Computed values

Formula & Symmetry & Theory & Electronic DOS in a window of about ±0.4 eV centered on the Fermi energy [states/eV per atom] \\
\hline
hafnium zirconium titanium nitride HfZrTi2N4 & #123 & hybrid DFT (HSE06) & 0.346 \\